DFT results

MoSi2-type Hf₂Cu by SevenNet-l3i5 (machine-learned potential) → formation energy -0.2 eV/atom